First-principles data

We ran hybrid DFT (HSE06) on tetragonal CaPdF4 (space group I4/mcm) and found that its HSE06 band gap is 3.43 eV.